[r2SCAN+U] CrLiF6 (R-3, No. 148) (remark: the magnetic order is undecided): magnetic moment = 0.12 μB/atom
[r2SCAN] perovskite calcium titanium oxide (Pnma, No. 62): shear modulus = 113 GPa, Young's modulus = 283 GPa [lab value: shear modulus = 104 GPa (perovskite)]
[r2SCAN] RhScP (P-62m, No. 189): volume = 15.1 Å³/atom
[HSE06] CuYSe2 (P2/m, No. 10): formation energy = -1.46 eV/atom
[r2SCAN] MnNbN (P4/nmm): density = 7.66 g/cm³, energy above competing phases = 85 meV/atom, cohesive energy = 5.62 eV/atom, states at Fermi level = 0.47 per eV per atom
[PBEsol] HgNi (Pm-3m, No. 221): density = 14.61 g/cm³, states at Fermi level = 0.60 per eV per atom [lab value: HgNi (AuCu (L1_0) type, P4/mmm): density = 15.4 g/cm³ (X-ray density, X-ray diffraction)]
[HSE06] CsSnBr3 (C2/m): theoretical least direct gap = 2.16 eV
[BEEF-vdW] rock-salt lanthanum nitride: magnetic moment = 0.00 μB/atom